Simulation summary

Q: What does PET-OMat-S (machine-learned potential) give for Ga₄Al₃P₆As (space group R3m)?
A: The mean atomic volume is 21.2 Å³ per atom.

Task: estimate the revTPSS result for Fe₃Pt₂Ni₃ (space group P4̄m2).
Answer: theoretical bandgap 0.00 eV

Task: estimate the r2SCAN result for V₂RuIrRh₈ (space group C2/m) (+1.2% shear strain between [100] and [010]).
Answer: mean NN distance 2.636 Å, minimum first-shell distance around V 2.633 Å and longest V bond length in the first coordination shell 2.695 Å

Task: estimate the sX-LDA result for Sn2Ge5S7 (space group R-3m).
Answer: theoretical bandgap 0.00 eV

Q: What does PBEsol give for PtI₂Br (space group C2/c) (+2% biaxial strain in the (001) plane) (remark: doubtful: the gap is so narrow that the bands may be crossed or inverted)?
A: The theoretical minimum direct band gap is 0.185 eV.

Q: What does LDA give for an isolated sheet of NbSnSe₄ (+2% biaxial strain in its plane)?
A: The DOS near EF (about ±0.2 eV) is 0.525 states/eV per atom.

Q: What does SG4 give for Cu2ZnIn2S5 (space group Cm) (remark: doubtful: it includes the strain energy of another functional's geometry)?
A: The formation energy is -0.50 eV per atom.

Task: estimate the HSE06 result for Cd₃Mg₃S₂Se₄ (space group P3m1) (-2% uniaxial strain along [11-20]).
Answer: theoretical bandgap 2.18 eV

Q: What does PBEsol give for Zr₂RuGe₂ (space group P4/mbm) (+1% uniaxial strain along [110], other dimensions held)?
A: The theoretical bandgap is 0.00 eV.

Q: What does r2SCAN+D4 give for GaB₃N₄ (space group Imm2) (at 8 GPa)?
A: The theoretical minimum direct band gap is 2.355 eV.

Task: estimate the HSE06+D3(BJ) result for VReSe₄ (space group Cm) (at 4 GPa).
Answer: DOS near EF (about ±0.2 eV) 0.224 states/eV per atom

Q: What does PBEsol give for Mn2Pt10AsP (space group I4/mmm) (spins ferromagnetic)?
A: The mean atomic volume is 15.1 Å³ per atom.

Task: estimate the PET-OMAD-S (machine-learned potential) result for LaPdSi₂ (space group Cmcm).
Answer: lowest optical-branch frequency at the BZ center (negative for an imaginary mode) 65.45 cm-1

Q: What does PET-OMat-S (machine-learned potential) give for PuRu₂Si₂ (space group Fmmm) (+2.4% biaxial strain in the (001) plane) (remark: not the ground state)?
A: The mean atomic volume is 17.3 Å³ per atom.

Q: What does HSE06+D3 give for C₁₃H₁₀N₄Te₅ (space group C2) (-1.5% biaxial strain in the (010) plane)?
A: The theoretical minimum direct band gap is 2.060 eV.

Q: What does PET-MAD-S 1.6 (machine-learned potential) give for CdTa₂Mo (space group P4/mmm) (remark: without LO-TO splitting)?
A: The ω_max(Γ) is 203 cm-1.

Q: What does LDA give for RbKBrI (space group P4/mmm) (remark: without LO-TO splitting)?
A: The ω_max(Γ) is 130 cm-1.

Task: estimate the DD-RSH-CAM result for alpha-cristobalite GeO2 (space group P41212).
Answer: theoretical bandgap 7.84 eV
Experimentally, GeO2 (rutile, P42/mnm) has a band gap of 4.68 eV.

Task: estimate the Stillinger-Weber (force field) result for Cd₂ZnS₂Se (space group P3m1) (at 6 GPa) (remark: without LO-TO splitting).
Answer: ω_max(Γ) 456 cm-1

Task: estimate the r2SCAN result for Sr2CaRhS6 (space group P21/c).
Answer: theoretical bandgap 0.00 eV

Q: What does LDA give for Hf₂Mn₃Co (space group R3̄m) (remark: doubtful)?
A: The formation energy is -0.34 eV per atom.

Q: What does r2SCAN+rVV10 give for lead metasilicate (space group Pmmn)?
A: The electron effective mass m* is 0.46 mₑ.

Task: estimate the r2SCAN result for Hf3Ru4Zn (space group R-3m).
Answer: mean atomic volume 15.9 Å³ per atom

Task: estimate the HSE06 result for AgYS2 (space group R3m).
Answer: electron effective mass m* 0.59 mₑ